{"formula": "CaPZn", "sg": "C2/m, no. 12", "xc": "WC", "directionally averaged hole effective mass (harmonic mean) [m₀]": 1.085}
{"formula": "AlInSe₂", "sg": "Cm, no. 8", "xc": "r2SCAN+D4", "computed band gap Eg [eV]": 1.57}
{"formula": "C₂MoN₂Zr₃", "sg": "Cm, no. 8", "xc": "r2SCAN+SOC", "remark": "doubtful: it includes the strain energy of another functional's geometry", "formation enthalpy [eV/atom]": -1.20}
{"formula": "MgO₄Zn₃", "sg": "Cmcm, no. 63", "case": "(100) slab, thickness t = 7.8 Å", "xc": "r2SCAN+rVV10", "surface energy [J/m^2]": 3.22}
{"formula": "HfSe₈TaZr₂", "sg": "C2/m, no. 12", "xc": "r2SCAN+D3(BJ)", "cell length a [Å]": 25.58, "b-axis length [Å]": 3.692, "unit cell dimension c [Å]": 6.409}
{"formula": "Mg₂Te₃Zn", "sg": "Cc, no. 9", "case": "iodine incorporated on the tellurium sublattice (site 2 of 3), 16.7% I substitution", "xc": "PBEsol", "cell length a [Å]": 7.722, "b-axis length [Å]": 13.45, "unit cell dimension c [Å]": 7.891, "doped-site bond distance d_avg, averaged over the 4 nearest neighbours [Å]": 3.174, "relative variation of the volume per atom [%]": 1.719}
{"formula": "La2InGa", "sg": "P4/mmm", "case": "(110) surface, 8.0 Å film", "xc": "optB88-vdW", "E_vac − EF [eV]": 3.57}
{"formula": "BaCaPbSe₄Sr", "sg": "P2/m, no. 10", "xc": "MACE-MPA-0 (machine-learned potential)", "aggregate shear-wave velocity VS [km/s]": 2.214, "Debye temperature from elastic wave velocities [K]": 231.6}